WC-type molybdenum phosphide, [0001] axis strained uniaxially by +0.8% by revPBE → electronic density of states near the Fermi level (within about 0.2 eV) 0.377 states/eV per atom, avg. Fermi velocity vF 6.380 10⁵ m/s